Simulation summary

| crystal | space group | functional | remark | result |
|---|---|---|---|---|
| TiTa₂Mo | F-43m | DFT (r2SCAN) | - | intermediate principal plasma energy normalized to the largest 1; solar absorptance of a flat surface 33 %; visible light transmission (VLT) at 200 nm film thickness 0.00 %; negative of the ratio of the real to the imaginary part of the permittivity at 555 nm 0.00; power reflection coefficient at 555 nm 45 %; 555 nm reflectivity contrast between light polarizations 0 points |
| CaAu | Cmcm | r2SCAN+rVV10 | - | intermediate principal plasma energy normalized to the largest 0.74; solar absorptance of a flat surface 39 %; visible light transmission (VLT) at 10 nm film thickness 52 %; negative of the ratio of the real to the imaginary part of the permittivity at 1550 nm 0.65; power reflection coefficient at 1550 nm 77 %; 1550 nm reflectivity contrast between light polarizations 19 points |
| TaNb3In2C2 | P3m1 | DFT (r2SCAN) | - | intermediate principal plasma energy normalized to the largest 1; solar absorptance of a flat surface 48 %; visible light transmission (VLT) at 200 nm film thickness 0.00 %; negative of the ratio of the real to the imaginary part of the permittivity at 555 nm 0.00; power reflection coefficient at 555 nm 47 %; 555 nm reflectivity contrast between light polarizations 6 points |
| Zr₁₀Sn₃Bi₃ | P-62m | DFT (r2SCAN) | - | intermediate principal plasma energy normalized to the largest 0.37; solar absorptance of a flat surface 48 %; visible light transmission (VLT) at 200 nm film thickness 0.00 %; negative of the ratio of the real to the imaginary part of the permittivity at 555 nm 0.00; power reflection coefficient at 555 nm 50 %; 555 nm reflectivity contrast between light polarizations 3 points |
| Co₅Al₄Si | P4/mmm | DFT (r2SCAN) | - | intermediate principal plasma energy normalized to the largest 1; solar absorptance of a flat surface 49 %; visible light transmission (VLT) at 10 nm film thickness 34 %; negative of the ratio of the real to the imaginary part of the permittivity at 633 nm 0.00; power reflection coefficient at 633 nm 44 %; 633 nm reflectivity contrast between light polarizations 1 points |
| Sc2MgGa2 | P4/mbm | DFT (r2SCAN) | - | intermediate principal plasma energy normalized to the largest 0.73; solar absorptance of a flat surface 42 %; visible light transmission (VLT) at 10 nm film thickness 34.7 %; negative of the ratio of the real to the imaginary part of the permittivity at 555 nm 0.42; power reflection coefficient at 555 nm 55 %; 555 nm reflectivity contrast between light polarizations 27 points |
| 2H-niobium(IV) selenide | - | DFT (r2SCAN) | - | intermediate principal plasma energy normalized to the largest 1; solar absorptance of a flat surface 68 %; visible light transmission (VLT) at 10 nm film thickness 53 %; negative of the ratio of the real to the imaginary part of the permittivity at 633 nm 0.00; power reflection coefficient at 633 nm 29 %; 633 nm reflectivity contrast between light polarizations 6 points |
| Sb₁₀Te₃ | R-3m | DFT (r2SCAN) | only rough, in a semimetal | intermediate principal plasma energy normalized to the largest 1 |
| Nb₄FeSi | P4/mcc | DFT (r2SCAN) | - | intermediate principal plasma energy normalized to the largest 0.72; solar absorptance of a flat surface 39 %; visible light transmission (VLT) at 200 nm film thickness 0.00 %; negative of the ratio of the real to the imaginary part of the permittivity at 555 nm 0.00; power reflection coefficient at 555 nm 58 %; 555 nm reflectivity contrast between light polarizations 2 points |
| Fe₅Co₂ | R-3m | DFT (r2SCAN) | - | intermediate principal plasma energy normalized to the largest 1; solar absorptance of a flat surface 38 %; visible light transmission (VLT) at 10 nm film thickness 24 %; negative of the ratio of the real to the imaginary part of the permittivity at 633 nm 0.09; power reflection coefficient at 633 nm 54 %; 633 nm reflectivity contrast between light polarizations 3 points |
| TiS₅ | Cmcm | r2SCAN+D4 | only rough, in a semimetal | intermediate principal plasma energy normalized to the largest 0.59 |
| La₃Ag₁₁ | Immm | r2SCAN+rVV10 | - | intermediate principal plasma energy normalized to the largest 0.69; solar absorptance of a flat surface 34 %; visible light transmission (VLT) at 10 nm film thickness 36 %; negative of the ratio of the real to the imaginary part of the permittivity at 1064 nm 0.58; power reflection coefficient at 1064 nm 72 %; 1064 nm reflectivity contrast between light polarizations 7 points |
| Hf3InN | Pm-3m | DFT (r2SCAN) | - | intermediate principal plasma energy normalized to the largest 1; solar absorptance of a flat surface 47 %; visible light transmission (VLT) at 200 nm film thickness 0.00 %; negative of the ratio of the real to the imaginary part of the permittivity at 555 nm 0.00; power reflection coefficient at 555 nm 41 %; 555 nm reflectivity contrast between light polarizations 0 points |
| SrIn₂Sn₂ | P-3m1 | r2SCAN+rVV10 | - | intermediate principal plasma energy normalized to the largest 1; solar absorptance of a flat surface 48 %; visible light transmission (VLT) at 10 nm film thickness 13 %; negative of the ratio of the real to the imaginary part of the permittivity at 633 nm 0.00; power reflection coefficient at 633 nm 52 %; 633 nm reflectivity contrast between light polarizations 1 points |
| Hf₂CuGe₄ | Cmcm | DFT (r2SCAN) | - | intermediate principal plasma energy normalized to the largest 0.94; solar absorptance of a flat surface 41 %; visible light transmission (VLT) at 10 nm film thickness 19 %; negative of the ratio of the real to the imaginary part of the permittivity at 633 nm 0.00; power reflection coefficient at 633 nm 58 %; 633 nm reflectivity contrast between light polarizations 1 points |
| Ru5Ir | P-62m | r2SCAN+rVV10 | - | intermediate principal plasma energy normalized to the largest 0.87; solar absorptance of a flat surface 28 %; visible light transmission (VLT) at 10 nm film thickness 6 %; negative of the ratio of the real to the imaginary part of the permittivity at 1064 nm 0.66; power reflection coefficient at 1064 nm 71 %; 1064 nm reflectivity contrast between light polarizations 21 points |